SrPdPt2O6 [Cmmm, #65] by DFT (PBEsol) => Hill-averaged shear modulus GH 57.69 GPa, polycrystalline Young's modulus (Hill) 157.4 GPa, Poisson's ratio (Voigt–Reuss–Hill average) 0.364, polycrystalline P-wave velocity 5.401 km s⁻¹, transverse sound velocity vt of the polycrystalline aggregate 2.496 km s⁻¹, ΘD (elastic) 363.6 K
CsCuF6 [R-3, #148] by PET-MAD-S 1.6 (machine-learned potential) => Hill-averaged shear modulus GH 3.76 GPa, polycrystalline Young's modulus (Hill) 10.19 GPa, c11 26.69 GPa, c12 7.08 GPa, c13 3.39 GPa, c33 25.34 GPa
Ta2MoAl7Co [Cm] by PET-OMat-S (machine-learned potential) => Hill-averaged shear modulus GH 73.73 GPa, polycrystalline Young's modulus (Hill) 187.8 GPa, Poisson's ratio (Voigt–Reuss–Hill average) 0.274, polycrystalline P-wave velocity 5.838 km s⁻¹, transverse sound velocity vt of the polycrystalline aggregate 3.259 km s⁻¹, ΘD (elastic) 434.7 K
Ag2CuGeSe4 [I-4] by SevenNet-l3i5 (machine-learned potential) => Hill-averaged shear modulus GH 11.12 GPa, polycrystalline Young's modulus (Hill) 31.08 GPa, c11 61.00 GPa, c12 50.04 GPa, c13 44.95 GPa, c33 54.82 GPa
K2CdH4 [I4/mmm] by DFT (PBEsol) => Hill-averaged shear modulus GH 16.18 GPa, polycrystalline Young's modulus (Hill) 40.00 GPa, c11 48.10 GPa, c12 17.20 GPa, c13 14.21 GPa
Sc7Fe2Te2 [Imm2] by PET-OMat-S (machine-learned potential) => Hill-averaged shear modulus GH 32.25 GPa, polycrystalline Young's modulus (Hill) 83.63 GPa, Poisson's ratio (Voigt–Reuss–Hill average) 0.297, polycrystalline P-wave velocity 4.821 km s⁻¹, transverse sound velocity vt of the polycrystalline aggregate 2.593 km s⁻¹, ΘD (elastic) 310.2 K
Cd5MgSe4Te2 [P3m1, #156] by DFT (r2SCAN) => Hill-averaged shear modulus GH 14.65 GPa, polycrystalline Young's modulus (Hill) 39.79 GPa, c11 67.32 GPa, c12 38.87 GPa, c13 33.11 GPa
NaLaTa2O6 [Fm-3m, #225] by MACE-MPA-0 (machine-learned potential) => Hill-averaged shear modulus GH 60.52 GPa, polycrystalline Young's modulus (Hill) 165.4 GPa, c11 395.6 GPa, c12 112.5 GPa, c44 31.40 GPa, Poisson's ratio (Voigt–Reuss–Hill average) 0.367
PbGe4SiN8 [I-4, #82] by DFT (PBEsol) => Hill-averaged shear modulus GH 76.58 GPa, polycrystalline Young's modulus (Hill) 200.2 GPa, c11 228.9 GPa, c12 149.2 GPa, c13 141.6 GPa
Al2SbAs [R-3m] by SOGGA => Hill-averaged shear modulus GH 27.05 GPa, polycrystalline Young's modulus (Hill) 70.21 GPa, c11 96.36 GPa, c12 38.56 GPa, c13 34.23 GPa, c33 114.8 GPa
Cd3HgSe4 [Pmm2, #25] by SevenNet-l3i5 (machine-learned potential) => Hill-averaged shear modulus GH 13.35 GPa, polycrystalline Young's modulus (Hill) 36.39 GPa, Poisson's ratio (Voigt–Reuss–Hill average) 0.363, polycrystalline P-wave velocity 3.255 km s⁻¹, transverse sound velocity vt of the polycrystalline aggregate 1.507 km s⁻¹, ΘD (elastic) 162.4 K
Ta2V2Cr7FeMo4 [I-42m, #121] by SevenNet-l3i5 (machine-learned potential) => Hill-averaged shear modulus GH 50.78 GPa, polycrystalline Young's modulus (Hill) 142.8 GPa, c11 302.7 GPa, c12 224.7 GPa, c13 227.7 GPa, c33 327.9 GPa
cubic antiperovskite Ca3GeO [Pm-3m, #221] by MACE-MPA-0 (machine-learned potential) => Hill-averaged shear modulus GH 46.25 GPa, polycrystalline Young's modulus (Hill) 110.8 GPa, c11 114.8 GPa, c12 34.35 GPa, c44 50.78 GPa, Poisson's ratio (Voigt–Reuss–Hill average) 0.198
Ni2PdSn2 [P3m1] by PET-OMat-S (machine-learned potential) => Hill-averaged shear modulus GH 46.74 GPa, polycrystalline Young's modulus (Hill) 125.0 GPa, c11 197.9 GPa, c12 118.2 GPa, c13 73.57 GPa, c33 229.0 GPa
SnSi3 [P-4m2, #115] by DFT (r2SCAN) => Hill-averaged shear modulus GH 53.04 GPa, polycrystalline Young's modulus (Hill) 129.9 GPa, c11 157.0 GPa, c12 26.33 GPa, c13 51.62 GPa
Li3MoO3H3 [R3, #146] by PET-OMAD-S (machine-learned potential) => Hill-averaged shear modulus GH 35.00 GPa, polycrystalline Young's modulus (Hill) 83.94 GPa, c11 111.8 GPa, c12 31.77 GPa, c13 8.89 GPa, c33 99.75 GPa
Co4Fe3Ni [P-4m2, #115] by SevenNet-l3i5 (machine-learned potential) => Hill-averaged shear modulus GH 72.82 GPa, polycrystalline Young's modulus (Hill) 194.7 GPa, c11 229.5 GPa, c12 179.8 GPa, c13 175.7 GPa, c33 270.4 GPa
MgMnRhPt [F-43m, #216] by MACE-MPA-0 (machine-learned potential) => Hill-averaged shear modulus GH 50.88 GPa, polycrystalline Young's modulus (Hill) 137.6 GPa, c11 179.7 GPa, c12 143.2 GPa, c44 98.02 GPa, Poisson's ratio (Voigt–Reuss–Hill average) 0.352
Cu4TeSeS6 [P1, #1] by PET-OMat-S (machine-learned potential) => Hill-averaged shear modulus GH 21.09 GPa, polycrystalline Young's modulus (Hill) 55.56 GPa, Poisson's ratio (Voigt–Reuss–Hill average) 0.317, polycrystalline P-wave velocity 4.170 km s⁻¹, transverse sound velocity vt of the polycrystalline aggregate 2.157 km s⁻¹, ΘD (elastic) 265.1 K
Ca2TeF2 [P-3m1] by SevenNet-l3i5 (machine-learned potential) => Hill-averaged shear modulus GH 20.53 GPa, polycrystalline Young's modulus (Hill) 53.77 GPa, c11 63.16 GPa, c12 30.72 GPa, c13 38.24 GPa, c33 94.62 GPa
Ag2In3Bi [Fmm2] by PET-OMat-S (machine-learned potential) => Hill-averaged shear modulus GH 10.25 GPa, polycrystalline Young's modulus (Hill) 28.48 GPa, Poisson's ratio (Voigt–Reuss–Hill average) 0.390, polycrystalline P-wave velocity 2.573 km s⁻¹, transverse sound velocity vt of the polycrystalline aggregate 1.094 km s⁻¹, ΘD (elastic) 126.1 K
Ta5W4 [P-3m1] by PET-OMat-S (machine-learned potential) => Hill-averaged shear modulus GH 64.71 GPa, polycrystalline Young's modulus (Hill) 177.4 GPa, c11 310.0 GPa, c12 184.2 GPa, c13 187.1 GPa, c33 319.7 GPa
Cr2W5 [C2/m, #12] by MACE-MPA-0 (machine-learned potential) => Hill-averaged shear modulus GH 127.4 GPa, polycrystalline Young's modulus (Hill) 339.2 GPa, Poisson's ratio (Voigt–Reuss–Hill average) 0.332, polycrystalline P-wave velocity 5.568 km s⁻¹, transverse sound velocity vt of the polycrystalline aggregate 2.796 km s⁻¹, ΘD (elastic) 379.4 K
Ta2W3Ru4 [P-3m1, #164] by PET-OMat-S (machine-learned potential) => Hill-averaged shear modulus GH 71.82 GPa, polycrystalline Young's modulus (Hill) 195.9 GPa, c11 374.5 GPa, c12 215.8 GPa, c13 161.0 GPa, c33 347.7 GPa